Task: estimate the r²SCAN result for K8In11 (R-3c).
Answer: Bader volume averaged over K sites 27.8 Å3 and Bader volume averaged over In sites 46.8 Å3

Task: estimate the r²SCAN result for tetragonal Ca₂MgZn₃Al₄ (P-4m2).
Answer: atomic volume 20.1 A^3/atom

Task: estimate the r²SCAN result for monoclinic La₂In₂Ga (C2/m).
Answer: unscreened Drude plasma frequency ħω_p 2.10 eV, lowest principal unscreened plasma frequency 1.86 eV, lowest plasmon frequency 12.02 eV, fraction of incident sunlight absorbed by an opaque specimen 48 %, fraction of daylight transmitted by a 10-nm-thick film 26 % and spectral extent of optical hyperbolicity 0.00 eV

Task: estimate the r²SCAN+U result for triclinic Cu₂NiIrO₆ (P1).
Answer: avg. Bader charge (Cu) 1.26 e, avg. Bader charge (Ni) 1.40 e, avg. Bader charge (Ir) 2.19 e and avg. Bader charge (O) -1.02 e

Task: estimate the r²SCAN+U result for tetragonal Cs₄K₂CuSi₂O₈ (P4₂/mnm).
Answer: minimum silicon–oxygen bond distance d_min 1.63 Å, minimum copper–oxygen bond distance d_min 1.97 Å, minimum potassium–oxygen bond distance d_min 2.71 Å and minimum cesium–oxygen bond distance d_min 2.99 Å

Q: What does r²SCAN+SOC give for cubic Fe₁₅Si (Pm-3m)?
A: The magnetization due to electron spin is 2.44 T.

Q: What does r²SCAN+rVV10 give for tetragonal Mg₄TeSe₂S (P-4m2)?
A: The Bader volume averaged over Mg sites is 6.9 Å3, the Bader volume averaged over Te sites is 55.0 Å3, the Bader volume averaged over Se sites is 45.6 Å3 and the Bader volume averaged over S sites is 40.3 Å3.

Task: estimate the HSE06 result for monoclinic MgMnGa₄Se₈ (C2).
Answer: theoretical energy band gap 2.83 eV

Q: What does r²SCAN give for orthorhombic La₂RhPd (Amm2)?
A: The heat of formation is -0.82 eV per atom.

Q: What does r²SCAN give for orthorhombic VCrPt₂ (Cmmm)?
A: The avg. Bader charge (V) is 1.13 e, the avg. Bader charge (Cr) is 0.93 e and the avg. Bader charge (Pt) is -1.03 e.

Task: estimate the r²SCAN result for tetragonal ScZr₂Ti₂ (P4/mbm).
Answer: unscreened Drude plasma frequency ħω_p 3.54 eV, lowest principal unscreened plasma frequency 2.55 eV, lowest plasmon frequency 8.89 eV, localized surface plasmon resonance quality factor −ε_1/ε_2 at 633 nm 0.08, fraction of incident sunlight absorbed by an opaque specimen 40 % and fraction of daylight transmitted by a 10-nm-thick film 18 %

Q: What does r²SCAN+U+rVV10 give for CsMgVI6 (C2)?
A: The on-site magnetic moment m_V is 2.01 Bohr magnetons.